Task: estimate the r²SCAN result for YPt2Ga2 (P4/nmm).
Answer: electrons per atom (filled shells, Y 4d) 1.9, band centre from the Fermi level (filled shells, Y 4d) -2.79 eV, electrons per atom (filled shells, Pt 5d) 8.9, band centre from the Fermi level (filled shells, Pt 5d) -3.81 eV, electrons per atom (filled shells, Ga 4s) 1.1 and band centre from the Fermi level (filled shells, Ga 4s) -7.16 eV

Task: estimate the r²SCAN result for LaMg2Ag (Cmcm).
Answer: electrons per atom (filled shells, La 5d) 2.8, band centre from the Fermi level (filled shells, La 5d) -1.53 eV, electrons per atom (filled shells, La 4f) 0.1, band centre from the Fermi level (filled shells, La 4f) -1.19 eV, electrons per atom (filled shells, Ag 4d) 9.8 and band centre from the Fermi level (filled shells, Ag 4d) -5.45 eV

Q: What does r²SCAN+rVV10 give for Rb2CuHgCl5 (Cmc21)?
A: The electrons per atom (filled shells, Rb 4p) is 6.0, the band centre from the valence band top (filled shells, Rb 4p) is -10.73 eV, the electrons per atom (filled shells, Cu 3d) is 9.8, the band centre from the valence band top (filled shells, Cu 3d) is -0.64 eV, the electrons per atom (filled shells, Hg 5d) is 10 and the band centre from the valence band top (filled shells, Hg 5d) is -7.26 eV.

Q: What does r²SCAN+rVV10 give for C18H24N2O4Pd (P-1)?
A: The electrons per atom (filled shells, N 2p) is 3.6, the band centre from the valence band top (filled shells, N 2p) is -5.49 eV, the electrons per atom (filled shells, H 1s) is 0.7, the band centre from the valence band top (filled shells, H 1s) is -5.47 eV, the electrons per atom (filled shells, Pd 4d) is 8.7 and the band centre from the valence band top (filled shells, Pd 4d) is -1.44 eV.

Task: estimate the r²SCAN result for Rb2Sr2IrO6 (C2/m).
Answer: electrons per atom (filled shells, Rb 4p) 5.9, band centre from the valence band top (filled shells, Rb 4p) -10.66 eV, electrons per atom (filled shells, Ir 5d) 6.1, band centre from the valence band top (filled shells, Ir 5d) -4.71 eV, electrons per atom (filled shells, O 2p) 5.1 and band centre from the valence band top (filled shells, O 2p) -2.25 eV

Q: What does r²SCAN give for Al4PdLa (Cmcm)?
A: The electrons per atom (filled shells, La 5d) is 2.5, the band centre from the Fermi level (filled shells, La 5d) is -2.39 eV, the electrons per atom (filled shells, La 4f) is 0.2, the band centre from the Fermi level (filled shells, La 4f) is -1.51 eV, the electrons per atom (filled shells, Pd 4d) is 9.3 and the band centre from the Fermi level (filled shells, Pd 4d) is -4.43 eV.

Task: estimate the r²SCAN result for Y2Ag2Ga3 (Cmcm).
Answer: electrons per atom (filled shells, Y 4d) 2.0, band centre from the Fermi level (filled shells, Y 4d) -2.04 eV, electrons per atom (filled shells, Ag 4d) 9.7, band centre from the Fermi level (filled shells, Ag 4d) -5.24 eV, electrons per atom (filled shells, Ga 4s) 1.1 and band centre from the Fermi level (filled shells, Ga 4s) -6.66 eV

Task: estimate the r²SCAN+rVV10 result for C11H14N4O7 (P-1).
Answer: electrons per atom (filled shells, C 2p) 2.7, band centre from the valence band top (filled shells, C 2p) -4.76 eV, electrons per atom (filled shells, H 1s) 0.7, band centre from the valence band top (filled shells, H 1s) -5.22 eV, electrons per atom (filled shells, O 2p) 4.4 and band centre from the valence band top (filled shells, O 2p) -3.51 eV

Task: estimate the r²SCAN result for RhPdAuBi (F-43m).
Answer: electrons per atom (filled shells, Rh 4d) 8.5, band centre from the Fermi level (filled shells, Rh 4d) -1.86 eV, electrons per atom (filled shells, Pd 4d) 9.4, band centre from the Fermi level (filled shells, Pd 4d) -2.86 eV, electrons per atom (filled shells, Au 5d) 9.7 and band centre from the Fermi level (filled shells, Au 5d) -4.35 eV

Q: What does r²SCAN give for MoPd9Zn2 (P4/mmm)?
A: The electrons per atom (filled shells, Mo 4d) is 5.0, the band centre from the Fermi level (filled shells, Mo 4d) is -3.12 eV, the electrons per atom (filled shells, Pd 4d) is 9.3, the band centre from the Fermi level (filled shells, Pd 4d) is -2.84 eV, the electrons per atom (filled shells, Zn 3d) is 10 and the band centre from the Fermi level (filled shells, Zn 3d) is -6.86 eV.

Task: estimate the r²SCAN result for GaZnRh2 (P4/mmm).
Answer: electrons per atom (filled shells, Ga 4p) 2.2 and band centre from the Fermi level (filled shells, Ga 4p) -4.21 eV

Task: estimate the r²SCAN result for AuPd9Sb2 (P4/mmm).
Answer: electrons per atom (filled shells, Pd 4d) 9.4, band centre from the Fermi level (filled shells, Pd 4d) -2.57 eV, electrons per atom (filled shells, Au 5d) 9.7, band centre from the Fermi level (filled shells, Au 5d) -3.89 eV, electrons per atom (filled shells, Sb 5s) 1.6 and band centre from the Fermi level (filled shells, Sb 5s) -9.85 eV

Task: estimate the r²SCAN result for CuNi3 (P-6m2).
Answer: electrons per atom (filled shells, Ni 3d) 8.8, band centre from the Fermi level (filled shells, Ni 3d) -2.23 eV, electrons per atom (filled shells, Cu 3d) 9.8 and band centre from the Fermi level (filled shells, Cu 3d) -2.99 eV

Q: What does r²SCAN+rVV10 give for ReCs2Br6 (Fm-3m)?
A: The electrons per atom (filled shells, Cs 5p) is 6.0, the band centre from the valence band top (filled shells, Cs 5p) is -7.10 eV, the electrons per atom (filled shells, Re 5d) is 5.1, the band centre from the valence band top (filled shells, Re 5d) is -2.77 eV, the electrons per atom (filled shells, Br 4p) is 5.4 and the band centre from the valence band top (filled shells, Br 4p) is -2.16 eV.

Task: estimate the r²SCAN+rVV10 result for C18H10F4 (P-1).
Answer: electrons per atom (filled shells, C 2p) 2.7, band centre from the valence band top (filled shells, C 2p) -5.35 eV, electrons per atom (filled shells, H 1s) 0.7, band centre from the valence band top (filled shells, H 1s) -6.42 eV, electrons per atom (filled shells, F 2p) 5.3 and band centre from the valence band top (filled shells, F 2p) -6.50 eV

Q: What does r²SCAN give for Al2MgCa2Si3O12 (P-1)?
A: The electrons per atom (filled shells, Al 3p) is 0.7, the band centre from the valence band top (filled shells, Al 3p) is -3.61 eV, the electrons per atom (filled shells, Si 3p) is 0.9, the band centre from the valence band top (filled shells, Si 3p) is -4.37 eV, the electrons per atom (filled shells, O 2p) is 5.2 and the band centre from the valence band top (filled shells, O 2p) is -2.50 eV.

Q: What does r²SCAN+U give for CuTi3Sn2P6O24 (P1)?
A: The electrons per atom (filled shells, Cu 3d) is 9.1, the band centre from the valence band top (filled shells, Cu 3d) is -3.24 eV, the electrons per atom (filled shells, Ti 3d) is 1.9, the band centre from the valence band top (filled shells, Ti 3d) is -4.36 eV, the electrons per atom (filled shells, Sn 5s) is 1.8 and the band centre from the valence band top (filled shells, Sn 5s) is -2.99 eV.

Q: What does r²SCAN give for Hf3Mn8Ga (P3m1)?
A: The electrons per atom (filled shells, Ga 4p) is 2.8 and the band centre from the Fermi level (filled shells, Ga 4p) is -3.17 eV.

Q: What does r²SCAN give for Ag3Ca2 (Cmce)?
A: The electrons per atom (filled shells, Ag 4d) is 9.9 and the band centre from the Fermi level (filled shells, Ag 4d) is -5.04 eV.

Q: What does r²SCAN+U give for K2TlFeF6 (P21/c)?
A: The electrons per atom (filled shells, Fe 3d) is 5.5, the band centre from the valence band top (filled shells, Fe 3d) is -5.71 eV, the electrons per atom (filled shells, F 2p) is 5.7 and the band centre from the valence band top (filled shells, F 2p) is -2.72 eV.

Task: estimate the r²SCAN+rVV10 result for K3CeNp2Te6 (C2/m).
Answer: electrons per atom (filled shells, Np 5f) 4.2, band centre from the valence band top (filled shells, Np 5f) -0.72 eV, electrons per atom (filled shells, Te 5s) 1.7, band centre from the valence band top (filled shells, Te 5s) -10.58 eV, electrons per atom (filled shells, Te 5p) 4.7 and band centre from the valence band top (filled shells, Te 5p) -2.18 eV

Q: What does r²SCAN give for BaSbS2F (P4/nmm)?
A: The electrons per atom (filled shells, Ba 5p) is 6.0, the band centre from the valence band top (filled shells, Ba 5p) is -11.76 eV, the electrons per atom (filled shells, Sb 5s) is 1.9, the band centre from the valence band top (filled shells, Sb 5s) is -8.57 eV, the electrons per atom (filled shells, Sb 5p) is 2.0 and the band centre from the valence band top (filled shells, Sb 5p) is -3.50 eV.

Q: What does r²SCAN give for AuRhNi2 (P4/mmm)?
A: The electrons per atom (filled shells, Ni 3d) is 8.8, the band centre from the Fermi level (filled shells, Ni 3d) is -1.87 eV, the electrons per atom (filled shells, Rh 4d) is 8.3, the band centre from the Fermi level (filled shells, Rh 4d) is -2.98 eV, the electrons per atom (filled shells, Au 5d) is 9.7 and the band centre from the Fermi level (filled shells, Au 5d) is -4.88 eV.

Q: What does r²SCAN+rVV10 give for C17H10F4N2 (P-1)?
A: The electrons per atom (filled shells, F 2p) is 5.0 and the band centre from the valence band top (filled shells, F 2p) is -7.21 eV.

Task: estimate the r²SCAN result for Ga2Rh4MgSc (P4/mmm).
Answer: electrons per atom (filled shells, Ga 4p) 2.3 and band centre from the Fermi level (filled shells, Ga 4p) -3.53 eV

Q: What does r²SCAN give for Al11S16 (P-4m2)?
A: The electrons per atom (filled shells, Al 3p) is 1.6, the electrons per atom (filled shells, S 3p) is 4.7 and the band centre from the Fermi level (filled shells, S 3p) is -5.50 eV.

Q: What does r²SCAN give for InZrSc6 (P4/mmm)?
A: The electrons per atom (filled shells, Sc 3d) is 1.8, the band centre from the Fermi level (filled shells, Sc 3d) is -0.97 eV, the electrons per atom (filled shells, Zr 4d) is 3.4, the band centre from the Fermi level (filled shells, Zr 4d) is -0.91 eV, the electrons per atom (filled shells, In 5s) is 1.3 and the band centre from the Fermi level (filled shells, In 5s) is -5.77 eV.

Q: What does r²SCAN give for CuPd3Ba2Ge4 (P-4m2)?
A: The electrons per atom (filled shells, Ge 4s) is 1.6, the band centre from the Fermi level (filled shells, Ge 4s) is -8.36 eV, the electrons per atom (filled shells, Ge 4p) is 3.1 and the band centre from the Fermi level (filled shells, Ge 4p) is -2.69 eV.

Task: estimate the r²SCAN result for PbTlCd2Eu4 (P4/mmm).
Answer: electrons per atom (filled shells, Eu 5d) 1.6, band centre from the Fermi level (filled shells, Eu 5d) -2.15 eV, electrons per atom (filled shells, Eu 4f) 6.9, band centre from the Fermi level (filled shells, Eu 4f) -0.39 eV, electrons per atom (filled shells, Cd 4d) 9.9 and band centre from the Fermi level (filled shells, Cd 4d) -9.12 eV

Task: estimate the r²SCAN+rVV10 result for BiAu2BaSb (P2_1/m).
Answer: electrons per atom (filled shells, Ba 5p) 6.0, band centre from the Fermi level (filled shells, Ba 5p) -14.06 eV, electrons per atom (filled shells, Au 5d) 9.7, band centre from the Fermi level (filled shells, Au 5d) -4.88 eV, electrons per atom (filled shells, Bi 6s) 1.9 and band centre from the Fermi level (filled shells, Bi 6s) -11.20 eV

Task: estimate the r²SCAN+rVV10 result for Sc3BrCl7 (Cm).
Answer: electrons per atom (filled shells, Sc 3d) 1.4, band centre from the Fermi level (filled shells, Sc 3d) -4.72 eV, electrons per atom (filled shells, Br 4p) 5.3, band centre from the Fermi level (filled shells, Br 4p) -5.46 eV, electrons per atom (filled shells, Cl 3p) 5.4 and band centre from the Fermi level (filled shells, Cl 3p) -5.25 eV

Task: estimate the r²SCAN result for YPd2Ga5 (Immm).
Answer: electrons per atom (filled shells, Ga 4p) 2.1 and band centre from the Fermi level (filled shells, Ga 4p) -3.99 eV